{"formula": "Sr2(O2)F2", "sg": "C2/m", "xc": "r²SCAN shifted to the HSE06 gap", "zero-frequency electronic refractive index": 1.57, "high-frequency relative permittivity": 2.48, "index of refraction n for 589 nm light": 1.59, "static electronic birefringence": 0.094, "Δn(589 nm)": 0.097, "ν_d": 75}